DFT results

A slab model of the (100) surface of TaGeSb (about 7 Å thick (on the ordered crystal's own axes), with V for the outermost Ta) was studied in PBEsol+DMFT, where its largest long-lived d-shell local moment in the paramagnetic state equals 1.866 μB and its highest instantaneous on-site magnetic moment of the d electrons equals 2.555 μB.
RhNiCu2 [I-4m2] was studied in PBEsol+DMFT, where its largest long-lived d-shell local moment in the paramagnetic state equals 0.310 μB, its highest instantaneous on-site magnetic moment of the d electrons equals 1.161 μB and its quasiparticle mass enhancement 1/Z equals 1.610.
Within PBEsol+DMFT, a slab model of the (001) surface of VFe2Pt2 (about 8 Å thick ({110} on the underlying tetragonal axes), with Ir for the outermost Pt) is found to have a largest long-lived d-shell local moment in the paramagnetic state of 2.299 μB and a highest instantaneous on-site magnetic moment of the d electrons of 2.628 μB.
A neutral missing iron atom in tetragonal Heusler FeRh2Sn (32-atom cell) was studied in PBEsol+DMFT, where its largest long-lived d-shell local moment in the paramagnetic state equals 2.878 μB and its highest instantaneous on-site magnetic moment of the d electrons equals 3.012 μB.
Within PBEsol+DMFT, a sulfur atom occupying a selenium lattice site (site 1 of 2) in manganese(II) selenide [R-3m, #166] (1 in 12) (remark: not the ground state) is found to have a largest long-lived d-shell local moment in the paramagnetic state of 4.212 μB and a highest instantaneous on-site magnetic moment of the d electrons of 4.282 μB.
A molybdenum atom occupying a silicon lattice site in K2NiF4-type C2S (1 in 5) was studied in PBEsol+DMFT, where its largest long-lived d-shell local moment in the paramagnetic state equals 1.762 μB and its highest instantaneous on-site magnetic moment of the d electrons equals 2.130 μB.
Within PBEsol+DMFT, MnFe4 (001) [Fmmm, #69] (9.9 Å film) is found to have a largest long-lived d-shell local moment in the paramagnetic state of 2.163 μB and a highest instantaneous on-site magnetic moment of the d electrons of 2.561 μB.
A tantalum atom occupying a tungsten lattice site (site 1 of 2) in W2VSnS8 [Cm, #8] (1 in 4) was studied in PBEsol+DMFT, where its largest long-lived d-shell local moment in the paramagnetic state equals 0.705 μB and its highest instantaneous on-site magnetic moment of the d electrons equals 1.932 μB.
Within PBEsol+DMFT, a neutral missing gallium atom in Y2Co2Ga [P4/mbm, #127] (30-atom cell) is found to have a largest long-lived d-shell local moment in the paramagnetic state of 0.351 μB and a highest instantaneous on-site magnetic moment of the d electrons of 1.455 μB.
Within PBEsol+DMFT, a neutral nickel-on-sulfur antisite defect (next to 4 Co) in Co4NiVS8 [R3m, #160] (28-atom cell) is found to have a largest long-lived d-shell local moment in the paramagnetic state of 1.331 μB and a highest instantaneous on-site magnetic moment of the d electrons of 1.796 μB.
The (10-10) surface of RbNiBr3 [P63/mmc] (6.3 Å film) was studied in PBEsol+DMFT (remark: not the ground state), where its largest long-lived d-shell local moment in the paramagnetic state equals 1.883 μB and its highest instantaneous on-site magnetic moment of the d electrons equals 1.915 μB.
Within PBEsol+DMFT, Zr2TiN3 [P-62c, #190] is found to have a largest long-lived d-shell local moment in the paramagnetic state of 0.126 μB, a highest instantaneous on-site magnetic moment of the d electrons of 1.376 μB and a quasiparticle mass enhancement 1/Z of 1.064.
SrFe2NAs [Cmcm, #63] was studied in PBEsol+DMFT, where its largest long-lived d-shell local moment in the paramagnetic state equals 0.697 μB and its highest instantaneous on-site magnetic moment of the d electrons equals 1.961 μB.
WNi2 [P6/mmm, #191] was studied in PBEsol+DMFT, where its largest long-lived d-shell local moment in the paramagnetic state equals 0.079 μB, its highest instantaneous on-site magnetic moment of the d electrons equals 1.048 μB and its quasiparticle mass enhancement 1/Z equals 1.295.
A neutral missing titanium atom in TiCo2Ni [P4/mmm, #123] (32-atom cell) was studied in PBEsol+DMFT, where its largest long-lived d-shell local moment in the paramagnetic state equals 0.614 μB and its highest instantaneous on-site magnetic moment of the d electrons equals 1.624 μB.
Within PBEsol+DMFT, the (001) surface of Sc2TiO5 [Cmcm] (10.0 Å film) is found to have a largest long-lived d-shell local moment in the paramagnetic state of 0.028 μB and a highest instantaneous on-site magnetic moment of the d electrons of 1.199 μB.
Within PBEsol+DMFT, the (110) surface of FeCoPt [I4mm] (5.7 Å film) is found to have a largest long-lived d-shell local moment in the paramagnetic state of 2.757 μB and a highest instantaneous on-site magnetic moment of the d electrons of 2.924 μB.
Within PBEsol+DMFT, a neutral missing aluminum atom (next to 5 Al, 8 Fe and 1 Ta) in TaFe4Al3 [P4/mmm, #123] (32-atom cell) is found to have a largest long-lived d-shell local moment in the paramagnetic state of 1.588 μB and a highest instantaneous on-site magnetic moment of the d electrons of 2.212 μB.
Cr2ZnC (11-20) [R-3m, #166] (7.0 Å film) was studied in PBEsol+DMFT, where its largest long-lived d-shell local moment in the paramagnetic state equals 3.338 μB and its highest instantaneous on-site magnetic moment of the d electrons equals 3.603 μB.
distrontium copper trioxide [Immm, #71] was studied in PBEsol+DMFT, where its largest long-lived d-shell local moment in the paramagnetic state equals 0.136 μB and its highest instantaneous on-site magnetic moment of the d electrons equals 0.760 μB.
Pd2Rh2Ni [Cm] was studied in PBEsol+DMFT, where its largest long-lived d-shell local moment in the paramagnetic state equals 0.390 μB, its highest instantaneous on-site magnetic moment of the d electrons equals 1.301 μB and its quasiparticle mass enhancement 1/Z equals 1.558.
Hf4V3Fe3W2 [R-3m, #166] was studied in PBEsol+DMFT, where its largest long-lived d-shell local moment in the paramagnetic state equals 0.754 μB, its highest instantaneous on-site magnetic moment of the d electrons equals 1.961 μB and its quasiparticle mass enhancement 1/Z equals 1.533.
Within PBEsol+DMFT, CrZn4 (110) [I4/m, #87] (4.2 Å film) is found to have a largest long-lived d-shell local moment in the paramagnetic state of 3.553 μB and a highest instantaneous on-site magnetic moment of the d electrons of 3.730 μB.
Within PBEsol+DMFT, NbV4Mn5 (110) [P4/mmm, #123] (6.1 Å film) is found to have a largest long-lived d-shell local moment in the paramagnetic state of 1.346 μB, a highest instantaneous on-site magnetic moment of the d electrons of 2.469 μB and a quasiparticle mass enhancement 1/Z of 1.973.
barium titanium oxide [P2_1/m, #11] was studied in PBEsol+DMFT, where its largest long-lived d-shell local moment in the paramagnetic state equals 0.042 μB and its highest instantaneous on-site magnetic moment of the d electrons equals 1.210 μB.
CuFe4Pd2Ni [P4/mmm] was studied in PBEsol+DMFT, where its largest long-lived d-shell local moment in the paramagnetic state equals 2.501 μB and its highest instantaneous on-site magnetic moment of the d electrons equals 2.743 μB.
Within PBEsol+DMFT, MnFe2Co8Ni (010) [Cmm2, #35] (10.5 Å film) is found to have a largest long-lived d-shell local moment in the paramagnetic state of 2.615 μB and a highest instantaneous on-site magnetic moment of the d electrons of 3.028 μB.
A neutral hydrogen interstitial in NbVI6 [P-31m, #162] (24-atom cell) was studied in PBEsol+DMFT, where its largest long-lived d-shell local moment in the paramagnetic state equals 2.870 μB and its highest instantaneous on-site magnetic moment of the d electrons equals 3.065 μB.
Within PBEsol+DMFT, Mn3SnC [Pm-3m, #221] is found to have a largest long-lived d-shell local moment in the paramagnetic state of 2.923 μB and a highest instantaneous on-site magnetic moment of the d electrons of 3.238 μB.
MnPdNi4 [F-43m] was studied in PBEsol+DMFT, where its largest long-lived d-shell local moment in the paramagnetic state equals 3.794 μB and its highest instantaneous on-site magnetic moment of the d electrons equals 3.906 μB.
TaCo3 [P6_3/mmc, #194] was studied in PBEsol+DMFT, where its largest long-lived d-shell local moment in the paramagnetic state equals 0.213 μB, its highest instantaneous on-site magnetic moment of the d electrons equals 1.441 μB and its quasiparticle mass enhancement 1/Z equals 1.472.
A neutral missing cobalt atom in CoPt4 [I4/mmm, #139] (25-atom cell) was studied in PBEsol+DMFT, where its largest long-lived d-shell local moment in the paramagnetic state equals 1.470 μB and its highest instantaneous on-site magnetic moment of the d electrons equals 1.897 μB.